## amorphous mixed oxide of indium, gallium and zinc in the atomic proportions 1:1:4, H atom (neighbours Zn at 1.70 Å (which has 3 O), Zn at 1.79 Å (4 O); nearest O at 2.73 and 2.92 Å) at an O vacancy holding one H (charge +1; as H on metal; the missing O was bonded to 4 Zn; nearest metals Zn at 1.9 Å, Zn at 2.1 Å, Zn at 2.4 Å, Zn at 2.8 Å and Zn at 2.9 Å)
r2SCAN meta-GGA results
remark: such values missed their lab check, which had only other elements; a learned potential made the glass
quadrupolar coupling C_Q(²H): 0.038 MHz
quadrupole asymmetry parameter η: 0.81

## amorphous mixed oxide of indium, gallium and zinc in the atomic proportions 2:2:1, H atom (neighbours In at 1.76 Å (which has 4 O), In at 2.02 Å (6 O); nearest O at 2.27 and 2.48 Å) at interstitial H (charge -1; as H on metal; nearest metals In at 1.8 Å, In at 2.0 Å, Ga at 2.8 Å, In at 3.1 Å and Zn at 3.2 Å)
LAK on r2SCAN geometries results
remark: such values missed their lab check, which had only other elements; a learned potential made the glass; usually not the lowest form at this charge
quadrupolar coupling C_Q(²H): 0.084 MHz
quadrupole asymmetry parameter η: 0.06

## amorphous mixed oxide of indium, gallium and zinc in the atomic proportions 2:1:1, H atom (neighbours Ga at 1.60 Å (which has 3 O), In at 2.21 Å (4 O); nearest O at 2.82 and 2.87 Å) at an O vacancy holding one H (charge +1; as H on metal; the missing O was bonded to 1 In, 1 Ga and 1 Zn; nearest metals Ga at 1.8 Å, In at 2.3 Å, Zn at 2.6 Å, Ga at 3.3 Å and Zn at 3.5 Å)
HSE06 on r2SCAN geometries results
remark: such values missed their lab check, which had only other elements; a learned potential made the glass
quadrupolar coupling C_Q(²H): 0.069 MHz
quadrupole asymmetry parameter η: 0.22

## In2O3 in the amorphous phase, H atom (neighbours In at 1.86 Å (which has 5 O), In at 1.87 Å (5 O); nearest O at 2.40 and 2.54 Å) at interstitial H (charge -1; as H on metal; nearest metals In at 1.9 Å, In at 1.9 Å, In at 2.7 Å, In at 2.7 Å and In at 3.4 Å)
LAK on r2SCAN geometries results
remark: such values missed their lab check, which had only other elements; a learned potential made the glass; usually not the lowest form at this charge; includes a lasting rearrangement of the glass
quadrupolar coupling C_Q(²H): 0.075 MHz
quadrupole asymmetry parameter η: 0.10

## amorphous mixed oxide of indium, gallium and zinc in the atomic proportions 4:2:3, H atom (of a hydroxyl; nearest O at 1.005 and 1.69 Å; its O has Zn at 1.97 Å (which has 4 O), In at 2.15 Å (5 O), Zn at 2.24 Å (4 O)) at interstitial H (charge +1; as a hydroxyl; nearest metals Zn at 2.4 Å, In at 2.5 Å, Zn at 2.6 Å, In at 2.7 Å and Ga at 3.0 Å)
HSE06 on r2SCAN geometries results
remark: such values missed their lab check, which had only other elements; a learned potential made the glass
quadrupolar coupling C_Q(²H): 0.184 MHz
quadrupole asymmetry parameter η: 0.08

## amorphous mixed oxide of indium, gallium and zinc in the atomic proportions 3:1:1, H atom (of a hydroxyl; nearest O at 0.990 and 1.78 Å; its O has In at 2.14 Å (which has 4 O), In at 2.25 Å (6 O), In at 2.40 Å (6 O)) at interstitial H (charge +1; as a hydroxyl; nearest metals In at 2.6 Å, In at 2.7 Å, In at 2.8 Å, Ga at 2.8 Å and In at 3.0 Å)
LAK on r2SCAN geometries results
remark: such values missed their lab check, which had only other elements; a learned potential made the glass
quadrupolar coupling C_Q(²H): 0.219 MHz
quadrupole asymmetry parameter η: 0.04

## low-density a-InGaZnO4 (ρ = 4.75 g/cm³), H atom (neighbours Ga at 1.64 Å (which has 3 O), In at 2.11 Å (4 O); nearest O at 2.66 and 2.85 Å) at an O vacancy holding two H (charge +2; as one H on metal and a hydroxyl; the missing O was bonded to 1 In, 1 Ga and 1 Zn; nearest metals Ga at 1.8 Å, In at 2.1 Å, Zn at 2.6 Å, Ga at 3.1 Å and Zn at 3.8 Å)
LAK on r2SCAN geometries results
remark: such values missed their lab check, which had only other elements; a learned potential made the glass
quadrupolar coupling C_Q(²H): 0.070 MHz
quadrupole asymmetry parameter η: 0.14

## amorphous In-Ga-Zn oxide (In:Ga:Zn = 10:1:1), H atom (neighbours In at 1.97 Å (which has 4 O), In at 2.01 Å (5 O); nearest O at 2.77 and 2.91 Å) at an O vacancy holding one H (charge -1; as H on metal; the missing O was bonded to 3 In; nearest metals In at 2.1 Å, In at 2.2 Å, In at 2.4 Å, Ga at 2.9 Å and In at 3.5 Å)
r2SCAN meta-GGA results
remark: such values missed their lab check, which had only other elements; a learned potential made the glass; it may ionize in a larger cell; metals trap two of the electrons, and in HSE06 such forms are almost never as stable as charge +1; includes a lasting rearrangement of the glass
quadrupolar coupling C_Q(²H): 0.041 MHz
quadrupole asymmetry parameter η: 0.38